Simulation summary

AuC2N3 [Cmcm], -1.2% biaxial strain in the (001) plane by rVV10 (remark: without LO-TO splitting) => ω$_{max}$(Γ) 2350 cm^-1
AgCu$_{2}$PS$_{4}$ [Pmn2$_{1}$, #31] by r²SCAN (remark: without LO-TO splitting) => ω$_{max}$(Γ) 501 cm^-1
Al$_{8}$CuRhW$_{2}$ [P312, #149] by MACE-MPA-0 (machine-learned potential) (remark: without LO-TO splitting) => ω$_{max}$(Γ) 328 cm^-1
Ni3PtAl4 [Pmmm], on the lattice of Ru3PtAl4 by HSE06 (remark: without LO-TO splitting) => ω$_{max}$(Γ) 312 cm^-1